DFT results

Within GGA-PBE, the calcium hafnium tantalum oxide CaHfTa<sub>2</sub>O<sub>8</sub> [P2, monoclinic] (ε_[001] = -2.4%, uniaxial) is found to have a volume of 13 Å³ per atom.
TlRbNiF4 [I4mm] was studied in GGA-PBEsol, where its calculated band gap equals 0.5 eV.
Within SevenNet-0 (machine-learned potential), the calcium zirconium carbide CaZrC<sub>4</sub> [P-1, triclinic] is found to have a formation energy of -0.1 eV per atom.
the barium zirconium titanium oxide Ba<sub>2</sub>ZrTiO<sub>6</sub> [Fm-3m, cubic] (at a pressure of 15 GPa) was studied in SevenNet-l3i5 (machine-learned potential), where its volume equals 13 Å³ per atom.
LiSbTe<sub>2</sub> [R-3m, rhombohedral] was studied in MACE-MPA-0 (machine-learned potential), where its elastic constant C44 equals 16.30 GPa.
A sheet of TaTe<sub>2</sub> (tantalum ditelluride) (with the lattice vectors of PtTe<sub>2</sub>) was studied in GGA-PBEsol, where its calculated band gap equals 0.0 eV.
Within GGA-PBEsol, AlBP2 [P3m1] (on the lattice of GaBP2) is found to have a lowest optical phonon at the zone centre (negative if imaginary) of 112.0 cm⁻¹.
Within GGA-PBE, a sheet of PdTa<sub>2</sub>S<sub>4</sub>Se<sub>2</sub> (biaxial in-plane strain ε = +2%) is found to have a density of states within about 0.2 eV of the Fermi level of 0.137 states/eV per atom, an energy relative to the unstrained cell of 8.795 meV/atom and a mean in-plane stress, positive in tension of 2.140 N/m.